Computed values

Q: What does r²SCAN+rVV10 give for a single Cu adatom at a close-packed step, with Ni in every second site of its edge, of Cu(100) (remark: this method missed its lab check on metal adatoms; the added element's arrangement is assumed)?
A: The adsorption energy at the base of the step, with respect to an isolated atom (negative means binding) is -3.944 eV.